Simulation summary

At the GGA-PBEsol level, the band of the antisymmetric C-H stretch of CH3 bonded to Si (2 modes per cell) at the reacting site after the step Ga(CH3)3(g) → Ga(CH3)2* + CH3* (at two bonded surface atoms (bare Si and bare Si)) on otherwise H-passivated (110) surface of Si (computational cell 1.3 nm² in area) (remark: not checked against measurements; the product may have lower forms; rough, from few k-points) shows an IR intensity per cell summed over both in-plane directions of 0.5 km/mol. At the HSE06-D3(BJ) level, the band of the bend of OH bonded to Hf and Si (mixed with the Si-O stretch of O bonded to Hf and Si; 2 modes per cell) at the reacting site after the step O-HfBr3* + NH3 → O-HfBr2(NH2)* + HBr (earlier: HfBr4 binds at O-H and loses Br as HBr) on alpha-cristobalite SiO₂ (101) surface carrying 4.9 × 10¹⁴ single silanols/cm² (computational cell 1.6 nm² in area) (remark: not checked against measurements; the product may have lower forms) shows a surface-normal component of the infrared intensity per cell of 560 km/mol. At the r²SCAN+rVV10 level, the band of the antisymmetric C-H stretch of CH3 bonded to three Ru (2 modes per cell) at the reacting site after the step OMe* → O* + CH3* (earlier: OMe is adsorbed alone) on Ru(0001) (clean) (computational cell 1.0 nm² in area) (remark: not checked against measurements; the product may have lower forms) shows a surface-normal component of the infrared intensity per cell of 0.0 km/mol. According to GGA-PBEsol, the band of the bend of OH bonded to Hf (one mode per cell) at the reacting site before the step O-H* + MoF6 → O-MoF5* + HF on hydroxylated monoclinic HfO2(-111), with 2.3 terminal OH and 2.3 bridging OH per nm² (1.3 nm² cell) (remark: not checked against measurements; other bonds also changed, which the equation doesn't show) has a surface-normal component of the infrared intensity per cell of 19 km/mol. According to GGA-PBEsol, the band of the antisymmetric C-H stretch of CH3 bonded to C (one mode per cell) at the reacting site after the step Pt(MeCp)Me3 → Pt(MeCp)Me2* + Me* on bare Ir(111) (1.0 nm² cell) (remark: not checked against measurements; other bonds also changed, which the equation doesn't show; the product may have lower forms) has a surface-normal component of the infrared intensity per cell of 0.4 km/mol. At the r²SCAN+rVV10 level, the band of the skeletal bend at CH bonded to two C and Ru (mixed with the antisymmetric Ru-C stretch of CH bonded to two C and Ru; the lower in wavenumber of 2 such; 2 modes per cell) at the reacting site after the step N-H* + RuCp2 → N-Ru(C5H5)* + CpH on β-Si₃N₄(0001) covered with NH₂ (6.0 nm⁻²) and NH (6.0 nm⁻²) (computational cell 1.5 nm² in area) (remark: not checked against measurements; the product may have lower forms) shows a surface-normal component of the infrared intensity per cell of 0.9 km/mol. According to GGA-PBEsol, the band of the Zr-O stretch of OH bonded to In and Zr (one mode per cell) at the reacting site before the step O-ZrCl3* + H2O → O-ZrCl2(OH)* + HCl (earlier: ZrCl4 binds at O-H and loses Cl as HCl) on amorphous InGaZnO₄ with 6.9 OH/nm² (computational cell 1.2 nm² in area) (remark: not checked against measurements; one small patch, and a learned potential made the glass; other bonds also changed, which the equation doesn't show; less sure, as it couples to atoms that were held) has a surface-normal component of the infrared intensity per cell of 0.0 km/mol. According to rev-vdW-DF2, the band of the C-H stretch of CH3 bonded to C (the higher in wavenumber of 2 such; one mode per cell) at the reacting site after the step ZnEt2 → ZnEt* + Et* on Mo(110) (clean) (computational cell 1.1 nm² in area) (remark: not checked against measurements; the product may have lower forms) has a surface-normal component of the infrared intensity per cell of 3.5 km/mol.